Simulation summary

| Crystal | Space group | System | Functional | Remark | Result |
|---|---|---|---|---|---|
| Cu3AgCo | Imm2, orthorhombic | uniaxial [010] strain of -1% | DFT-PBE | - | density of states within about 0.2 eV of the Fermi energy 0.905 states/eV per atom; spin polarisation in the vicinity of the Fermi level -65.14 %; max. atomic spin moment m_s 1.617 Bohr magnetons; strain energy 0.121 meV atom⁻¹; longitudinal stress in uniaxial tension (+) or compression (−) -0.337 GPa |
| TeSe | P4/mmm | -1.5% uniaxial strain along [110] | DFT-PBEsol | - | density of states within about 0.2 eV of the Fermi energy 0.524 states/eV per atom; mean Fermi speed 14.31 10⁵ m/s |
| Ni2GeSi | Pmc21, orthorhombic | uniaxial [010] strain of -1% | DFT-PBEsol | - | density of states within about 0.2 eV of the Fermi energy 0.265 states/eV per atom; strain energy 0.473 meV atom⁻¹; longitudinal stress in uniaxial tension (+) or compression (−) -1.137 GPa |
| Nb2FeNaO6 | P4/mmm, tetragonal | - | LAK | - | density of states within about 0.2 eV of the Fermi energy 0.351 states/eV per atom; spin polarisation in the vicinity of the Fermi level -57.27 %; max. atomic spin moment m_s 3.299 Bohr magnetons |
| Ni5Au3 | I4/mmm | - | DFT-PBE | - | density of states within about 0.2 eV of the Fermi energy 1.492 states/eV per atom; spin polarisation in the vicinity of the Fermi level -73.71 %; max. atomic spin moment m_s 0.572 Bohr magnetons |
| CdHgEu2 | Fm-3m, cubic | - | DFT-PBE | doubtful | density of states within about 0.2 eV of the Fermi energy 1.342 states/eV per atom; spin polarisation in the vicinity of the Fermi level 60.04 % |
| Bi | P63/mmc, hexagonal | - | DFT-PBEsol | - | density of states within about 0.2 eV of the Fermi energy 0.604 states/eV per atom; mean Fermi speed 12.41 10⁵ m/s; ΔE relative to C2/m 59.10 meV atom⁻¹ |
| RhRu5 | P-6m2, hexagonal | - | DFT (LDA) | - | density of states within about 0.2 eV of the Fermi energy 0.877 states/eV per atom |
| TaNb3CN3 | Pmm2, orthorhombic | - | optB88-vdW | - | density of states within about 0.2 eV of the Fermi energy 0.471 states/eV per atom |
| Zr2HfN3 | I4/mmm, tetragonal | - | DFT-PBE | - | density of states within about 0.2 eV of the Fermi energy 0.315 states/eV per atom; Drude plasma energy ħω_p averaged over directions 7.505 eV; bare in-plane plasma frequency ω_p,ab 8.226 eV; c-axis Drude plasma frequency 5.799 eV; ρ_0λ averaged over transport directions 8.015 10⁻¹⁶ Ω m²; ρ_0λ within the basal plane 6.995 10⁻¹⁶ Ω m² |
| AlAgCo | I4mm, tetragonal | uniaxially strained by +1.6% along [001], zero transverse strain | RPBE | doubtful | density of states within about 0.2 eV of the Fermi energy 0.499 states/eV per atom |
| MnP-type PtSi | - | shear strain of +3% between the [001] and [100] directions | DFT-r2SCAN | - | density of states within about 0.2 eV of the Fermi energy 0.221 states/eV per atom |